DFT-HSE06 gives an Al_i^0 center in AlAgY (No. 157) (54-atom host supercell, chemical potentials taken from the elemental phases) (remark: doubtful: it includes the strain energy of another functional's geometry) a formation energy of 1.64 eV.
DD-r2SCANH gives a V_Te^0 center (site 3 of 5) in Cd4Mg2SeTe5 (No. 25) (24-atom simulation cell) a theoretical widest gap near the Fermi level of 2.061 eV and a theoretical gap between filled and empty levels of 2.061 eV.
DFT-PBEsol gives HgCd2S3 (No. 156) a formation energy of -0.47 eV per atom.
WC predicts that the (100) NiSi2P3 surface (No. 44) (d_slab = 5.2 Å) (remark: doubtful) has a work function of 4.99 eV.